hybrid DFT (HSE06) predicts that Pt3Au2Cu [P-3m1] has a formation enthalpy of -0.07 eV/atom.

hybrid DFT (HSE06) predicts that GaBr$_2$I [P6$_3$/mmc, no. 194] (-1.5% isotropic strain within the (11$\bar{2}$0) plane) has a computed band-gap energy of 1.82 eV.

hybrid DFT (HSE06) gives AlB$_2$P$_3$ [P3m1, no. 156] (at a pressure of 10 GPa) a computed band-gap energy of 0.00 eV.

DFT (r2SCAN) predicts that MgBeGeSiAs$_4$ [I$\bar{4}$, no. 82] has a m$_e$* of 0.32 m_e.

hybrid DFT (HSE06) predicts that Fe$_4$Co$_5$ [I4/mmm, no. 139] (remark: doubtful: it relaxed to a cell whose proportions differ from the given one's by over 8%) has a computed band-gap energy of 0.00 eV.

hybrid DFT (HSE06) gives Y3PtNi2 [P4/mmm] a second-order elastic constant C$_{33}$ of 168.5 GPa, a second-order elastic constant C$_{44}$ of 31.55 GPa, a Poisson's ratio ν$_H$ in the Hill approximation of 0.317, a longitudinal wave speed c$_L$ in a polycrystal of 4.275 km/s, a S-wave velocity of the polycrystalline material of 2.214 km/s and a Debye temperature from elastic wave velocities of 272.1 K.

DFT-LDA gives ZrAuZn [P6$_3$/mmc, no. 194] an average volume per atom of 16.7 Å³/atom.

DFT-LDA gives BaIrRhO$_6$ [P312, no. 149] (+1% [0001] uniaxial strain) an average DOS within approximately ±0.2 eV of the Fermi level of 0.677 states/eV per atom, an energy difference ΔE with respect to the unstrained lattice of 0.345 meV/atom and a uniaxial stress (+ tensile, − compressive) of 0.720 GPa.